Simulation summary

* Mo growth on Mo(111) by thermal ALD, half-cycle A: MoO2Cl2, half-cycle B: H2O, doses: 10 Pa for 2 s then 100 Pa for 10 s, with 5 s purges: a mean-field microkinetic model on RPBE//rev-vdW-DF2 (worse than guessing on published processes) (remark: this model missed its lab check; no growth of Mo; that may be false, as this functional puts deposition too far uphill) net Mo GPC at 100 °C 0.00 atoms/nm², net Mo GPC at 200 °C 0.00 atoms/nm², net Mo GPC at 300 °C 0.00 atoms/nm²